DFT results

a free-standing (011) slab of polar orthorhombic (Pca21) HfO2 with 8 cation layers (polar axis c, 1×2 cell, with 3 × (OH⁻ added on the positive face and H⁺ added on the negative face) per 74 Å² cell) was studied in r2SCAN+rVV10 (remark: not checked against measurements; the bare film is only metastable; it may have no barrier to the lower form; sensitive to the arrangement of H; only metastable), where its Δ(E_vac − E_VBM) relative to the bare film (bulk VBM, mean of the two faces) equals 0.47 eV.